Formula  Symmetry  Case  Theory  Remark  Result
Mo2SbS2  P21/m  -2% biaxial strain parallel to (001)  DFT-PBEsol  -  distance from sulfur to the furthest atom in its first coordination sphere 2.543 Å; (001) out-of-plane strain 1.894 %
Sn4S5Se3  Pm  ordered Pm structure with 50% unlike-atom pairs  DFT (LDA)  doubtful: it includes the strain energy of another functional's geometry  formation energy -0.44 eV per atom